Calculated properties

Q: What does r²SCAN give for an O atom (bonded to 2 Ga and 1 Zn; 3.64 Å from the defect) at an O vacancy (charge +2; the missing O was bonded to 1 In and 2 Ga; nearest metals Ga at 2.1 Å, In at 2.2 Å, Ga at 2.4 Å, Zn at 3.0 Å and Ga at 3.0 Å) in a-InGaZnO₄ obtained at a quenching rate of 270 K ps⁻¹ (remark: such values missed their lab check; a learned potential made the glass; includes a lasting rearrangement of the glass)?
A: The quadrupole coupling C_Q of ¹⁷O is 4.99 MHz and the field-gradient asymmetry η is 0.55.